Compound, Symmetry, Method, Result
Sr2CeNpS6, P21/c, r2SCAN+rVV10, VBM offset between the two spin channels 0.74 eV; energy of the other spin channel's band edge above the conduction band minimum 0.05 eV
Ba2Sr5Au4, C2/m, r2SCAN meta-GGA, Ba 5d projected DOS at the Fermi level (states/eV per Ba atom) 0.87; Sr 4d projected DOS at the Fermi level (states/eV per Sr atom) 0.48; Au 5d projected DOS at the Fermi level (states/eV per Au atom) 0.024
Mn3Pd4Al, I4/mmm, r2SCAN meta-GGA, saturation magnetisation μ_0M_s 0.45 T; spin polarization at the Fermi level 29 %
Cm2PoO2, I4/mmm, r2SCAN meta-GGA, electron DOS effective mass 3.3 m_e; effective conduction band density of states (300 K) 1.5e+20 cm^-3; E(next same-spin CB) − E(lowest CB) 0.70 eV; effective mass of a hole (m*h) 0.46 m_e; hole density-of-states effective mass 2.4 m_e; VB effective density of states at 300 K 9.5e+19 cm^-3
SrP2O6, P21/c, r2SCAN meta-GGA, elastic stiffness constant C11 107 GPa; elastic stiffness constant C12 30.2 GPa; elastic stiffness constant C13 24.4 GPa; elastic stiffness constant C22 90.6 GPa; elastic stiffness constant C23 29.9 GPa; elastic stiffness constant C33 80.6 GPa
InVF6, Fm-3m, r2SCAN+U, volume 16.1 A^3/atom
BaZnOSe, P63mc, r2SCAN meta-GGA, principal EFG component Vzz at the Se site -13.8 ×10²¹ V/m²; selenium electric field gradient (EFG) asymmetry parameter 0.00
TiVSn4, I4/mcm, r2SCAN meta-GGA, volume 21.9 A^3/atom